Calculated properties

Q: What does r2SCAN+rVV10 give for a neutral O vacancy (site 5 of 5) in Sc2Zn2O5 (R3m) (36-atom cell)?
A: The calculated maximum gap around the Fermi energy is 1.609 eV and the calculated HOMO-LUMO energy gap ΔE_HL is 1.609 eV.

Q: What does PET-OMat-S (machine-learned potential) give for the (010) Mg2ScSn3 surface (Cmmm, #65) (21.4 Å thick)?
A: The surface energy is 0.5 J/m2.